DFT results

When Ru2ZrGe [Fm-3m] (for T = 300 K) is calculated with DFT-r2SCAN, the frequency at 50% cumulative lattice thermal conductivity for 100 nm grains is 139 cm^-1 and the frequency at 90% cumulative lattice thermal conductivity for 100 nm grains is 203 cm^-1.
We ran DFT-r2SCAN on Cs3AlGe2O7 [C2/c] and found that its band center of the strongest IR absorption is 795 cm^-1, its intensity of the strongest IR band is 1095 km/mol, its total IR intensity is 5965 km/mol and its highest polar longitudinal optical phonon frequency is 911 cm^-1.
We ran r2SCAN + SOC on electron transport in Sr4BiSbO [I4mm] and found that its Seebeck coefficient α for a doping density of 1e+18/cm³ at 900 K is -501 uV/K, its Seebeck coefficient α for a doping density of 1e+19/cm³ at 900 K is -316 uV/K and its Seebeck coefficient α for a doping density of 1e+20/cm³ at 900 K is -155 uV/K.
When CuMgInTe3 [Cm] (for T = 300 K) is calculated with r2SCAN+rVV10, the median phonon mean free path for heat conduction is 110 nm, the median speed of heat-carrying phonons is 1.8 km s⁻¹ and the median relaxation time of heat-carrying phonons is 61 ps.
When LuCuO2 [P63/mmc] is calculated with DFT-r2SCAN, the first moment of the normalized lutetium partial phonon density of states is 128 cm^-1, the first moment of the normalized copper partial phonon density of states is 159 cm^-1 and the first moment of the normalized oxygen partial phonon density of states is 450 cm^-1.
When electron transport in AuInSnSe3 [Cmcm] is calculated with HSE06 + SOC, the Seebeck coefficient α for a doping density of 1e+18/cm³ at 300 K is -474 uV/K, the Seebeck coefficient α for a doping density of 1e+19/cm³ at 300 K is -280 uV/K, the Seebeck coefficient α for a doping density of 1e+20/cm³ at 300 K is -118 uV/K and the Seebeck coefficient α for a doping density of 1e+21/cm³ at 300 K is -29 uV/K.
When Ba2Ca2BiSbO [I4mm] is calculated with r2SCAN and r2SCAN+rVV10, the ε_s is 20.5.
When SrNiPuO6 [C2/c] (for T = 300 K) is calculated with r2SCAN+U, the lattice thermal conductivity is 4.6 W m-1 K-1, the lattice thermal conductivity κ_l in the absence of isotopic disorder is 4.6 W m-1 K-1, the lattice thermal conductivity at a grain size of 100 nm is 3.2 W m-1 K-1, the lattice component of thermal diffusivity is 2.0 mm²/s, the ρc_v is 2.31 MJ/(m³ K) and the anharmonic phonon line width in % of frequency (heat-capacity-weighted average) is 1.8.
When Mo3Te4S2 [P3m1] is calculated with r2SCAN+rVV10 (remark: has imaginary modes; without LO-TO splitting), the highest optical phonon frequency at Γ is 425 cm^-1.
When Sr4Ti3O10 [I4/mmm] is calculated with DFT-r2SCAN (remark: without LO-TO splitting), the highest optical phonon frequency at Γ is 737 cm^-1.
We ran DFT-r2SCAN on Ti3Pt4Sb4 [I-42m] (for T = 300 K) and found that its frequency at 50% cumulative lattice thermal conductivity for 100 nm grains is 57 cm^-1 and its frequency at 90% cumulative lattice thermal conductivity for 100 nm grains is 105 cm^-1.
When K2Cu(CO3)2 [Fdd2] is calculated with r2SCAN and HSE06 (remark: signs depend on the cell's orientation), the piezoelectric charge constant (d15) is -15.6 pC/N, the piezoelectric charge constant (d24) is -12.9 pC/N, the piezoelectric charge constant (d31) is -2.2 pC/N, the piezoelectric charge constant (d32) is 6.1 pC/N and the piezoelectric charge constant (d33) is -7.6 pC/N.